Computed values

rev-vdW-DF2//r2SCAN+rVV10 gives the reaction Ru(cymene)(chd·H)* + H2 → Ru(chd·H)(H2)* + cymene (with further changes of bonds) on a-SiO2 (4.1 OH nm⁻²) bearing O-Ru(cymene)(chd·H)* from O-H* + Ru(cymene)(chd) → O-Ru(cymene)(chd·H)* (in-plane cell area 1.45 nm²) (remark: not checked against measurements; one patch of a glass that a learned potential made; other bonds change too; the precursor's own reaction is doubtful; the slab has a lower form) an energy of the adsorbed products relative to the separated reactants of 0.71 eV, an energy of the separated products relative to the separated reactants of 1.59 eV and a desorption energy E_des of the gas-phase product of 0.88 eV.